Calculated properties

r2SCAN meta-GGA gives the (11-21) surface of Th3RuIr2Sn3 (P-62m) a CH4 adsorption energy ΔE_ads in the molecular state from r2SCAN of -0.22 eV.